Calculated properties

| Crystal | Space group | Case | Functional | Remark | Result |
|---|---|---|---|---|---|
| 4H-SiC(11-20) with H on all other sites | - | reaction SiH3* → SiH2* + H* (decomposition of an adsorbed fragment; the group's H moves to a surface C atom that is bonded to its site) at two bonded surface atoms (Si-SiH3 and bare C), 1.07 nm² supercell | transition-state theory on HSE06-D3(BJ)//r2SCAN+rVV10 | r2SCAN+rVV10 missed its lab check on barriers | log10 of the rate constant of crossing the barrier in s⁻¹ (1100 °C) 8.9; log10 of the rate constant of crossing the barrier in s⁻¹ (1350 °C) 9.5; log10 of the rate constant of crossing the barrier in s⁻¹ (1600 °C) 10.0 |
| reaction B2* → 2 B* on Si-terminated C54-TiSi2(111) | - | - | harmonic transition-state theory on optB88-vdW//rev-vdW-DF2 | the same calculation in rev-vdW-DF2 missed its lab check on barriers; the saddle has no imaginary mode on a rigid slab; the surface itself rearranges; the barrier may be too low, as DFT didn't follow the whole path | log10 of the forward rate constant in s⁻¹ (200 °C) -2.8; log10 of the forward rate constant in s⁻¹ (300 °C) 0.0; log10 of the forward rate constant in s⁻¹ (400 °C) 1.9 |
| hydroxylated monoclinic HfO2(-111), with 2.3 terminal OH and 2.3 bridging OH per nm² | - | S atom (bonded to 3 O and C) of intact adsorbed MeSO3H, coverage 0.76 per nm² | HSE06 ΔSCF on r2SCAN+rVV10 geometries | not checked against measurements; at best metastable, as a reacted form is lower | core-level S 2p3/2 binding-energy shift (relative to S bonded to 3 O and C in gaseous MeSO3H) 0.30 eV |
| aqueous cleavage of the Si-F bond of Si(OSiH3)3-F (a cluster model of fluorinated SiO2) by NH3 | - | 3 additional explicit water molecules, 1 M etchant, associative mechanism | PBE0-D3(BJ)/SMD//B3LYP-D4 | this method missed its lab check; the change with temperature is unreliable | log10 of the Eyring rate per bond in s⁻¹ (80 °C, 1 mol/L of etchant) -2.5 |
| α-quartz SiO2 | P3221 | N_O, charge 0, spin 1/2, about C1 symmetry, nucleus: O with 2 Si at 1.61 to 1.62 Å, 2.67 Å from the atom with the most spin | HSE06 | - | isotropic ¹⁷O hyperfine coupling a -2.13 MHz; axial ¹⁷O hyperfine coupling b (A∥ = a + 2b) -3.73 MHz; quadrupole coupling eQVzz/h of ¹⁷O -5.18 MHz; field-gradient asymmetry η 0.16; net spin on the atom (in its Voronoi cell) 0.018 electrons; net p spin on the atom (in its PAW sphere) 0.016 electrons |
| low-density a-InGaZnO4 model with ρ = 4.75 g·cm⁻³ | - | O atom (bonded to 2 Ga and 1 Zn; 3.24 Å from the defect) at interstitial H (charge +1; as a hydroxyl; nearest metals Ga at 2.4 Å, In at 2.6 Å, Zn at 2.8 Å, Ga at 3.2 Å and Zn at 3.3 Å) | HSE06 on r2SCAN geometries | such values missed their lab check; a learned potential made the glass | quadrupole coupling C_Q of ¹⁷O 4.96 MHz |
| amorphous In2O3 (a-In2O3) | - | O atom (neighbours In at 2.02 Å (which has 5 O), In at 2.15 Å (6 O), In at 2.17 Å (5 O)), pristine, quenched model 2, 1 eV broadening, energies calibrated against the measured ZnO peak | LAK with a full core hole on r2SCAN geometries | not checked against measurements; a learned potential made the glass | peak cross-section of the O K-edge absorption (1st of 3 peaks) 1.02 Mb; peak cross-section of the O K-edge absorption (2nd of 3 peaks) 0.51 Mb; peak cross-section of the O K-edge absorption (3rd of 3 peaks) 0.48 Mb |
| near-interfacial V_O in model 2 of an amorphous SiO2/InGaZnO4 bilayer, both layers amorphous | - | 1.3 Å into the amorphous InGaZnO4 from interface 2, total charge 0, reaction: the O vacancy + H2 → 2 H on its cations | RPBE | one path at one site in one model; an end point may not be fully relaxed; more than one step, with one saddle converged; not checked against measurements | reverse barrier 1.21 eV |
| (100) HfF4 | - | ligand transfer F* + HCl → Cl* + HF, which hands Cl to a top Hf atom (originally bonded to 6 F), 1.52 nm² supercell | r2SCAN+rVV10 | - | Bader charge of the reacting Hf atom at the transition state 2.90 e; Bader charge of the reacting F atom at the transition state -0.70 e; Bader charge of the reacting H atom at the transition state 0.54 e; Bader charge of the reacting Cl atom at the transition state -0.49 e |
| the reaction CH3CH2CH2* → CH3CHCH2* + H* on Co(0001) | - | - | r2SCAN+rVV10//rev-vdW-DF2 | the same calculation in rev-vdW-DF2 missed its lab check | activation barrier from the adsorbed reactant 0.14 eV |
| rutile TiO2 with 2 La for Ti and 1 O vacancy in 8 formula units | - | lowest arrangement found, (101) film clamped to the lattice of SnO2, space group P1, the ideal rutile cell's axes, single domain at 0 K and fixed strain | LDA | the same calculation in r2SCAN+rVV10 missed its lab check; the rutile cell is probably only metastable; the rutile cell is partly reconstructed; for one orientation of the dopants; undoped rutile TiO2 comes out much too soft | lowest principal static permittivity 14.4; middle principal static permittivity 23.2; highest principal static permittivity 28.2 |
| free-standing (110) slab of nonpolar orthorhombic (Pbcn) ZrO2 with 3 cation layers | - | clean slab, indexed to a 5.0 × 5.6 × 5.2 Å bulk cell | r2SCAN+rVV10 | not checked against measurements; the Pbcn crystal isn't quite a minimum; it may have no barrier to the lower form; only metastable; the k-mesh can miss a band edge | electron affinity (from the bulk band edge, mean of both faces) 1.58 eV |
| gaseous Ni(PF3)3 | - | name: tris(trifluorophosphine)nickel | binary-encounter-Bethe (BEB) theory on Hartree-Fock orbitals with an ωB97M-V threshold | not checked against measurements; its ionization threshold is unsure; Hartree-Fock's electronic state may differ from DFT's | total electron-impact ionization cross section at 70 eV 16.1 Å²; total electron-impact ionization cross section at 100 eV 17.6 Å²; total electron-impact ionization cross section at 200 eV 16.7 Å²; total electron-impact ionization cross section at 500 eV 11.5 Å²; total electron-impact ionization cross section at 1000 eV 7.42 Å² |
| third intermediate in the aqueous cleavage of the Si-N bond of Si(NH2)F2-N(SiH3)2 (a cluster model of silicon nitride) by F⁻ | - | 3 further explicit waters, etchant at 1 mol/L, associative path; at this point: adduct | B3LYP-D4/C-PCM | - | Si-N distance (bond to the leaving group) 2.005 Å; Si-O distance (new bond) 1.730 Å; angle between the new bond and the bond to the leaving group 91 degrees |
| Cl at the asymmetric 104° grain boundary (2 -3 5)/(-1 0 -1) in MnP-type NiSi | - | lowest arrangement found, 3.16 solute atoms per nm² | PBEsol | not checked against measurements; the solute changed the boundary's structure; a lower structure may exist | segregation energy from its most stable site in bulk NiSi (negative if bound) (mean per solute atom) -4.77 eV |
| hydrogen-occupied oxygen vacancy (one H) in a-In-Ga-Zn-O, metal atomic ratio In:Ga:Zn = 10:1:1 | - | charge: -1, H–In bonds: 1.82 Å and 1.98 Å, nearest O to H: 2.58 Å | r2SCAN | a learned potential made the glass; this method's wavenumbers just missed their lab check | highest harmonic wavenumber of H 1504 cm-1; Bader charge of H -0.47 e |
| ferroelectric o-phase (Pca21) Hf0.5Zr0.5O2 (001) layer between two grounded Pt (111) contacts | - | 8 cation planes thick, ordered alloy, fcc Pt strained to fit the film, abrupt single-domain model, polarization counted from cubic fluorite, polarized from bottom to top, with one O moved from the film's outermost layer into the electrode at the bottom interface, one per 53 Å², neutral cell, planes counted from the interface that the polarization points away from | r2SCAN+rVV10 | not checked against measurements; the electrode is strained by up to 5.7%; an electrode reconstructed | density of states at the Fermi level in cation plane 1 0.030 per eV per cation; density of states at the Fermi level in cation plane 2 0.0015 per eV per cation; density of states at the Fermi level in cation plane 3 0.00012 per eV per cation; density of states at the Fermi level in cation plane 4 1.1e-05 per eV per cation; density of states at the Fermi level in cation plane 5 2.9e-05 per eV per cation; density of states at the Fermi level in cation plane 6 0.00040 per eV per cation |
| diamond cubic Si | Fd-3m | N_Si-O_i, charge +1, Cs symmetry, local vibrational mode: the 2nd highest of 3 | r2SCAN | - | share of the mode's kinetic energy (on a Si 1.61 Å from the defect's O) 0.39; share of the mode's kinetic energy (on a Si 1.65 Å from the defect's O) 0.33; share of the mode's kinetic energy (on the defect's N) 0.15; share of the mode's kinetic energy (on the defect's O) 0.10 |
| gas-phase dissociative electron attachment e⁻ + Rh(EtCp)(C2H4)2 → Rh(C2H4)2⁻ + EtCp | - | - | ωB97M-V//ωB97X-D3(BJ) | not checked against measurements | thermochemical threshold energy at 0 K 2.45 eV |
| vacant O site in amorphous In–Ga oxide (In:Ga = 1:1) | - | mean across sites | HISS | a learned potential made the glass; not checked against measurements; some of its traps are shallow in r2SCAN, and may ionise in a larger cell | transition level below conduction band (+2/0) 0.02 eV; transition level below conduction band (+2/0, after any downhill hop at each charge) -0.06 eV; transition level below conduction band (+2/0, with both charges kept at one site) 0.34 eV |
| CH substituting for Se in freestanding monolayer 2H-MoSe2 | - | - | HSE06 | not checked against measurements | formation energy when neutral (from graphite, H2 gas and solid Se) 2.58 eV |
| the reaction Ru(chd)(CO)3* → Ru(CO)3* + chd* on Ru(10-15) | - | chd: 1,3-cyclohexadiene | r2SCAN+rVV10//rev-vdW-DF2 | the same calculation in rev-vdW-DF2 missed its lab check; it probably has a faster way to split; DFT didn't follow the whole path | activation barrier from the adsorbed reactant 0.78 eV; energy of the transition state relative to the gas-phase reactant -3.95 eV |
| gaseous antimony tribromide (SbBr3) | - | Br atom (bonded to Sb; one of 3 alike), isolated molecule | r2SCAN on r2SCAN+rVV10 geometries | - | Bader charge of Br (ground state) -0.45 e; Bader charge of Br (with the core hole, counting its charge) 0.17 e |
| antiparallel PtS2/HfS2 heterobilayer with AbC AcB stacking (PtS2 on top) | - | site order bottom to top, uppercase = anion, coherently strained layers | LDA | not checked against measurements | valence band maximum relative to the vacuum above -6.298 eV; conduction band minimum relative to the vacuum above -5.539 eV |